Simulation summary

The reaction Mo(PhEt)* + H2 → Mo(H2)* + PhEt (with further changes of bonds, with the co-reactant's H-H bond parted) on amorphous Si3N4 with 4.3 NH2 and 4.3 NH per nm², carrying the product of Mo(PhEt)2 → Mo(PhEt)* + PhEt (simulation cell cross-section 1.16 nm²) was studied in HSE06-D3(BJ)//r²SCAN+rVV10 (remark: not checked against measurements; a lower path may exist; its edge-sharing tetrahedra may be unusually reactive; one patch of a glass that a learned potential made; other bonds change too; the precursor's own reaction is doubtful; the saddle covers only part of the step; the slab has a lower form), where its activation energy Ea referenced to the adsorbed state equals 1.69 eV and its TS energy relative to separated reactants equals 1.54 eV.
Within r²SCAN, nitrogen incorporated in place of oxygen in an amorphous oxide of In, Ga and Zn in the atomic ratio 1:3:2 (net charge 0, bond distances: N-Ga 1.88 Å, N-In 2.12/2.13 Å) (remark: a learned potential made the glass) is found to have a Bader charge on that N atom of -1.12 e.
A surface O atom (bonded to Ga, and to Si of the adsorbate; 0.4 Å above the adsorbate-free surface's top heavy atom) beside reacted SiH3(NMe2) (split into C2H8NSi (on O and Zn) and H (on Ga)) on bare non-crystalline InGaZnO4 (θ = 0.86 nm⁻²) was studied in r²SCAN on r²SCAN+rVV10 geometries (remark: one small patch, and a learned potential made the glass; other products may be lower), where its atoms-in-molecules (AIM) charge on O in the ground state equals -1.50 e and its Bader charge on O in the core-hole state, including the charge of the hole equals -0.84 e.
Within ωB97M-V/SMD//B3LYP-D4, the first transition state in the aqueous cleavage of the Si-O bond of Si(OSiH3)F2-OSiH3 (a cluster model of SiO2) by NH2OH (by its O) (3 further explicit waters, etchant at 1 mol/L, associative path; at this point: Si-O forms) is found to have a bond order (Wiberg) of the Si–O linkage to the departing fragment of 0.75, an intrinsic atomic orbital partial charge on the central silicon atom of 2.02 e, a partial charge on the leaving oxygen from intrinsic atomic orbital analysis of -1.01 e and a Wiberg bond index of the forming Si–O bond of 0.18.
An O atom (bonded to O, and to 2 Cu of the surface; one of 2 alike) of intact adsorbed O2 on adsorbate-free Cu(111) (θ = 1.14 nm⁻²) was studied in r²SCAN on r²SCAN+rVV10 geometries, where its atoms-in-molecules (AIM) charge on O in the ground state equals -0.55 e, its Bader charge on O in the core-hole state, including the charge of the hole equals -0.42 e and its increase in the adsorbate's Bader electron population with the core hole (an overestimate of the charge transfer) equals 0.78.
One NH3 molecule in porous organosilicate glass (SiCOH) with two methyl groups to three Si (modelled as Si27C18O45H54) was studied in rev-vdW-DF2 on r²SCAN+rVV10 geometries (remark: not checked against measurements; the glass is a bond-switching model; in some cells what the saddle joins is unconfirmed, or one of the path's saddles is unconfirmed, so the barrier may be too low, or a lower path may be missing, or the top is approximate, as no saddle converged), where its gas permeation barrier, taken as the maximum insertion energy along the easiest path through the glass with respect to the free gas (median of 5 supercells) equals -0.21 eV and its diffusion energy barrier ΔE_diff (top of the easiest pathway through the glass, with the lowest-energy site as zero), median value for 5 cells equals 0.21 eV.
Within ωB97M-V/SMD//B3LYP-D4, the aqueous cleavage of the Ge-O bond of Ge(OH)3-OSiH3 (a cluster model of SiGe's oxide) by NH2OH (by its O) (extra explicit waters: 3, etchant: 1 M, mechanism: associative) (remark: this method missed its lab check) is found to have a ΔE‡_elec(gas) contribution to ΔG‡ (25 °C) of 25.8 kJ/mol, a continuum solvation term of the activation Gibbs energy ΔG‡ at 25 °C of -25.5 kJ/mol, a zero-point component ΔE_ZPE of the Gibbs activation energy at 25 °C of 2.1 kJ/mol, a ΔH_therm contribution to ΔG‡(25 °C) of -1.2 kJ/mol and an activation entropy term −TΔS‡ at 25 °C of 59.0 kJ/mol.
Within ωB97M-V//ωB97X-D3(BJ), the gas-phase dissociation AlMe2(acac) → AlMe(acac) + CH3 (acac: acetylacetonato) (remark: not checked against measurements) is found to have a BDE at 0 K of 3.90 eV.
Within PBE0-D3(BJ) on r²SCAN+rVV10 geometries, the reaction La-O + H2O → La-OH + H-O of one molecule with one La-O bond in amorphous LaAlO3 network (one reaction site selected for a low transition state, bond length 2.5 Å, 6 O on the attacked La, 1 Al and 3 La on the leaving O, angles to that bond at O of 91°, 111° and 141°) (remark: barely checked against measurements; a learned potential made the glass; other bonds change too; probably about 0.2 eV too low, to judge by coupled cluster on molecules; the search is unsure in glasses with a metal; next to no barrier is left with zero-point energy; the attacked bond doesn't fully break) is found to have a barrier height from the molecule's lowest-energy configuration adjacent to the bond of 0.04 eV.
Within r²SCAN+rVV10, an 8-layer stack of MoS2 in AbA BcB CaC AbA BcB CaC AbA BcB stacking (sites lettered from the bottom, anions in capitals) is found to have an in-plane lattice constant held at the single-layer value of 3.171 Å, a potential step ΔV (upper minus lower vacuum) of -398.3 mV and a vertical 2D polarization (up is positive) of -3.527 pC/m.
CH3CO adsorbed on Co(0001) was studied in rev-vdW-DF2 (remark: this method missed its lab check), where its formation energy w.r.t. CH4(g) + H2O(g) + H2(g) equals 1.74 eV.
The reaction HfCl4 → HfCl3* + Cl* at a full inhibitor layer of butylamine (bound by BuNH2 → C4H10N* + ½ H2; 2.5 per nm²), less one molecule per cell, on clean ruthenium (0001) surface (simulation cell cross-section 1.57 nm²) was studied in rev-vdW-DF2//r²SCAN+rVV10 (remark: not checked against measurements), where its TS energy relative to separated reactants equals -2.39 eV, its activation energy Ea referenced to the adsorbed state equals 0.15 eV, its transition-state energy difference between the inhibited and uninhibited surfaces (inhibited − uninhibited, each at its best site) equals -0.07 eV and its ΔE, separated reactants → adsorbed products equals -2.47 eV.